DFT results

crystal & symmetry & case & theory & remark & result \\
\hline
Sn$_{2}$OF$_{2}$ & C2/m & -0.75% uniaxial strain along [001] & LDA & - & harmonic average of the effective mass of holes over crystal directions 0.774 mₑ \\
Li2PbO2 & C2/c & - & PBE & doubtful & harmonic average of the effective mass of holes over crystal directions 1.546 mₑ \\
NaBaZrBiO$_{6}$ & P4/nmm & - & PBE & doubtful & harmonic average of the effective mass of holes over crystal directions 1.478 mₑ \\
Pb$_{2}$Hg$_{3}$S$_{4}$Se & Imm2 & - & PBEsol & doubtful & harmonic average of the effective mass of holes over crystal directions 0.483 mₑ \\
WMoSe4 & - & sheet, -0.5% biaxial strain in its plane & GFN1-xTB (tight binding) & - & harmonic average of the effective mass of holes over crystal directions 0.966 mₑ; energy relative to the unstrained structure 0.525 meV/atom; mean in-plane stress (σ$_{xx}$ + σ$_{yy}$)/2 (negative in compression) -0.540 N/m \\
ScTiTaO$_{6}$ & P4$_{2}$nm & - & PBE & - & harmonic average of the effective mass of holes over crystal directions 2.357 mₑ \\
LuSbO$_{4}$ & P2$_{1}$2$_{1}$2 & - & WC & - & harmonic average of the effective mass of holes over crystal directions 1.587 mₑ \\
rhombohedral RbGeI3 & R3m & - & LDA & - & harmonic average of the effective mass of holes over crystal directions 0.068 mₑ; Voigt–Reuss–Hill shear modulus 8.89 GPa; isotropic Young's modulus in the Voigt–Reuss–Hill (VRH) scheme 22.77 GPa; single-crystal elastic constant C11 36.83 GPa; single-crystal elastic constant C12 12.22 GPa; single-crystal elastic constant C13 12.02 GPa \\
MgCd$_{4}$S$_{5}$ & I$\bar{4}$ & - & r²SCAN & - & harmonic average of the effective mass of holes over crystal directions 0.442 mₑ \\
K$_{2}$CuAs & Cmcm & at 1.5 GPa & optB88-vdW & doubtful & harmonic average of the effective mass of holes over crystal directions 2.404 mₑ \\
Zn2SeTe & P3m1 & - & PBE & - & harmonic average of the effective mass of holes over crystal directions 0.197 mₑ \\
CuBS$_{2}$ & I$\bar{4}$2d & -2.4% biaxial strain in the (001) plane & PBEsol & - & harmonic average of the effective mass of holes over crystal directions 0.591 mₑ; energy relative to the unstrained structure 10.03 meV/atom; mean in-plane stress σ$_{∥}$ (positive = tensile) -4.934 GPa \\
Ga2Al3P3As2 & R3m & +1.5% biaxial strain in the (0001) plane & PBEsol+D3 & - & harmonic average of the effective mass of holes over crystal directions 0.222 mₑ \\
SnSi3O8 & P3m1 & - & BLYP & - & harmonic average of the effective mass of holes over crystal directions 2.198 mₑ \\
Mg$_{2}$Ge$_{2}$N$_{3}$Cl$_{3}$ & R3 & - & LDA & - & harmonic average of the effective mass of holes over crystal directions 0.952 mₑ \\
silver tantalate & R$\bar{3}$c & +1.5% uniaxial strain along [0001], other dimensions held & LDA & - & harmonic average of the effective mass of holes over crystal directions 1.611 mₑ; energy relative to the unstrained structure 2.307 meV/atom; uniaxial stress (tension positive) 4.257 GPa \\
Y$_{3}$Si$_{6}$N$_{11}$ & P4bm & at 3 GPa & GFN1-xTB (tight binding) & doubtful & harmonic average of the effective mass of holes over crystal directions 3.499 mₑ \\
TaNbSe$_{5}$ & Pmm2 & - & PBE & - & harmonic average of the effective mass of holes over crystal directions 0.899 mₑ \\
Cu2InAlO4 & P312 & - & PBE & doubtful & harmonic average of the effective mass of holes over crystal directions 3.000 mₑ \\
Mg$_{2}$SnSiO$_{6}$ & Cc & - & r²SCAN & doubtful & harmonic average of the effective mass of holes over crystal directions 3.211 mₑ \\
Sc$_{2}$InGaO$_{6}$ & P$\bar{6}$m2 & - & PBEsol & - & harmonic average of the effective mass of holes over crystal directions 1.188 mₑ \\
InGaO$_{3}$ & Pnma & - & r²SCAN & doubtful: two programs disagree under PBEsol & harmonic average of the effective mass of holes over crystal directions 2.550 mₑ \\
Ag6STeI2 & C2 & -2.25% uniaxial strain along [001], other dimensions held & PBE & - & harmonic average of the effective mass of holes over crystal directions 0.791 mₑ; energy relative to the unstrained structure 2.327 meV/atom; uniaxial stress (tension positive) -1.224 GPa \\
YAl3B2N6 & P3m1 & on the lattice of InAl3B2N6 & LDA & - & harmonic average of the effective mass of holes over crystal directions 0.839 mₑ \\
BaLi$_{2}$S$_{2}$ & P$\bar{3}$m1 & - & r2SCAN+D3(BJ) & - & harmonic average of the effective mass of holes over crystal directions 0.692 mₑ \\
Sr$_{2}$HfSnO$_{6}$ & I4/m & -3% uniaxial strain along [110] & vdW-DF & doubtful & harmonic average of the effective mass of holes over crystal directions 2.117 mₑ \\
α-Ga2O3 & R-3c & +3% biaxial strain in the (0001) plane, other dimensions held & PBEsol & - & harmonic average of the effective mass of holes over crystal directions 1.519 mₑ; mean in-plane stress σ$_{∥}$ (positive = tensile) 14.76 GPa \\
ferroelectric lithium metaniobate & R3c & +4.5% shear strain between [1-100] and [0001] & PBE & - & harmonic average of the effective mass of holes over crystal directions 2.792 mₑ; energy relative to the unstrained structure 3.254 meV/atom; shear component of the stress tensor 2.146 GPa \\
SnSi$_{2}$C$_{3}$ & I$\bar{4}$m2 & +2.4% biaxial strain in the (001) plane & revPBE & - & harmonic average of the effective mass of holes over crystal directions 0.435 mₑ \\
TaNbV$_{2}$O$_{10}$ & Pm & +2.25% shear strain between [010] and [100] & PW91 & - & harmonic average of the effective mass of holes over crystal directions 2.546 mₑ; energy relative to the unstrained structure 0.816 meV/atom; shear component of the stress tensor 0.881 GPa \\
rhombohedral BiAlO3 & R3c & +3.6% shear strain between [0001] and [1-100] & PBE & doubtful & harmonic average of the effective mass of holes over crystal directions 1.671 mₑ \\
Y$_{2}$AlN$_{3}$ & P$\bar{3}$m1 & at 8 GPa & PBE & - & harmonic average of the effective mass of holes over crystal directions 0.419 mₑ \\